{"compound": "Si hopping along Si⁰-Si¹⁺-O at a Si(111)/SiO2 interface, model A (entry 18: Si-Si 2.39 Å, Si-O-Si 135°) at -2.0% strain", "method": "PET-MAD (a learned potential)", "formation energy E_f relative to the atom in bulk crystalline Si [eV]": 3.28, "migration energy [eV]": 0.0503}
{"compound": "O/Ru(0001) (ε = -2.5%)", "method": "r2SCAN (free layers: 2, k points: 12, layers: 4)", "oxygen adsorption energy (θ = 1/4 ML) [eV]": -2.85, "Δφ(θ = 1/4 ML) [eV]": 0.19}